Calculated properties

LAK run on GeSb2Te4 in R3m, rhombohedral, nanosheet, 1 monolayer finished: calculated direct gap Eg,dir = 0.624 eV
AM05 run on Cd5S4Se in R3m, (11-20) surface, 8.3 Å film finished: calculated direct gap Eg,dir = 1.835 eV
LAK run on MgTe, film with its surfaces parallel to the (11-20) planes, thickness of about 9 Å, with substitution of the outermost Te by Se finished: calculated direct gap Eg,dir = 3.496 eV
HSE06@PBE run on corundum-type Ga2O3, (0001) slab, 6.7 Å thin film finished: calculated direct gap Eg,dir = 4.935 eV; vs measured: bulk Ga2O3 (α (corundum), R-3c): smallest direct gap = 5.3 eV
HSE06 hybrid DFT run on ordered ZnS0.5Te0.5 in P3m1, trigonal, (11-20) slab, 8.1 Å thin film finished: calculated direct gap Eg,dir = 2.973 eV
HSE06 hybrid DFT run on ordered Sc0.5Ga0.5N in P3m1, trigonal, (11-20) slab, 10.1 Å thin film finished: calculated direct gap Eg,dir = 3.008 eV
HSE06+D3(BJ) run on AlN, (10-10) slab, 10.8 Å thin film finished: calculated direct gap Eg,dir = 3.948 eV; vs measured: bulk AlN (2H, P63mc): band gap = 6.2 eV (300 K)
HSE06@PBE run on CsCNO in Pnma, orthorhombic, (100) slab, 7.8 Å thin film finished: calculated direct gap Eg,dir = 5.648 eV